First-principles data

Formula	Space group	Case	Method	Remark	Result
Zr₂Nb	-	(100)-oriented film, approximately 8 Å thick, with Mo on the outermost Nb sites	r2SCAN	-	workfunction 3.37 eV
(11-20) SrIrZn₂ surface	R-3m	t_film = 8.6 Å	HSE03	-	computed band gap E_g 0.00 eV
(100) HfNiGe₂ surface	Pmn2₁	t_film = 5.8 Å	PBEsol	-	density of electronic states g(E) within roughly 0.2 eV on either side of the Fermi level 0.621 states/eV per atom
Rh2O3(II)-type Al₂O₃	-	point defect Pd_Al, 1 in every 16 substituted	HSE06	-	lattice constant a 7.083 Å; lattice parameter b 4.813 Å; unit-cell parameter c 4.951 Å; mean dopant-site bond length (CN = 6) 2.057 Å; ΔV_atom/V_atom 1.989 %
Nb3Ti5C8	R3m	-	SG4	doubtful: it includes the strain energy of another functional's geometry	E_form -0.81 eV/atom
CaLa₂Te₃	P-3m1	-	BLYP	-	computed band gap E_g 0.00 eV
TaNb₂	Cmmm	point defect Hᵢ (q = 0), tantalum-rich, 24 atoms/cell	PBEsol	-	energy of formation -0.53 eV
(010) Li₅ReN₄ surface	Pmmn	t_film = 10.0 Å	HSE06	-	computed band gap E_g 3.34 eV
(10-10) YCuIn surface	P-62m	t_film = 6.4 Å	HISS	-	density of electronic states g(E) within roughly 0.2 eV on either side of the Fermi level 0.874 states/eV per atom
Ca2Bi2Te3SeBr2	Cm	-	HSE06	doubtful: it includes the strain energy of another functional's geometry	CaBiSe₂Br–CaBiTe₂Br mixing energy (C2/m endmembers as reference) 0.519 meV atom⁻¹
Pb2Sn2S3Se	P4mm	(110) surface, 14.7 Å film	r2SCAN	-	computed band gap E_g 0.67 eV
Sr₂Pt₂Pd₂P₃	I-4m2	-	r²SCAN+D3(BJ)-ATM	doubtful: it includes the strain energy of another functional's geometry	E_form -1.06 eV/atom